Li$_{2}$AgLuCl$_{6}$ [C2/m] by r2SCAN meta-GGA -> mass per unit volume 3.72 g/cm^3, decomposition energy (negative if stable) 19 meV atom⁻¹, cohesive energy E$_{c}$ 3.78 eV/atom
VPt2 [Cmcm] by DFT (PBEsol) -> mass per unit volume 17.25 g/cm^3, total DOS at the Fermi energy 0.64 per eV per atom
Cs$_{2}$ZrAs$_{2}$ [Ibam] by r²SCAN+rVV10 -> mass per unit volume 4.26 g/cm^3, cohesive energy E$_{c}$ 3.62 eV/atom
Li$_{2}$Cr$_{3}$VO$_{8}$ [P4$_{3}$32] by r²SCAN+U -> mass per unit volume 4.15 g/cm^3
AcSiO$_{2}$N [C2] by r2SCAN meta-GGA -> mass per unit volume 6.54 g/cm^3, cohesive energy E$_{c}$ 6.45 eV/atom
Ca$_{2}$Rh$_{3}$Be [P6$_{3}$/mmc] by r2SCAN meta-GGA -> mass per unit volume 6.62 g/cm^3, cohesive energy E$_{c}$ 4.45 eV/atom, total DOS at the Fermi energy 0.484 per eV per atom
AcOI (actinium oxide iodide) [P4/nmm] by rev-vdW-DF2 -> mass per unit volume 7.38 g/cm^3, decomposition energy (negative if stable) -179 meV atom⁻¹
GdPt$_{2}$Sn [P6$_{3}$/mmc] by DFT (PBE) -> mass per unit volume 13.23 g/cm^3, decomposition energy (negative if stable) -11 meV atom⁻¹, cohesive energy E$_{c}$ 5.45 eV/atom, total DOS at the Fermi energy 0.50 per eV per atom
GaSe (gallium monoselenide) [C2/m] by HSE06+D3 -> mass per unit volume 4.74 g/cm^3; vs measured: GaSe (hexagonal): density = 5.03 g/cm³ (300 K)
AgHCl$_{3}$ [Pnma] by DFT (PBEsol) -> mass per unit volume 3.39 g/cm^3, total DOS at the Fermi energy 0.42 per eV per atom
GdPd2In [Fm-3m] by DFT (PBE) -> mass per unit volume 10.02 g/cm^3, decomposition energy (negative if stable) 20 meV atom⁻¹, cohesive energy E$_{c}$ 4.13 eV/atom, total DOS at the Fermi energy 0.57 per eV per atom
ScReSn$_{4}$ [I4/mcm] by r2SCAN meta-GGA -> mass per unit volume 8.80 g/cm^3, decomposition energy (negative if stable) 43 meV atom⁻¹, cohesive energy E$_{c}$ 4.30 eV/atom, total DOS at the Fermi energy 0.15 per eV per atom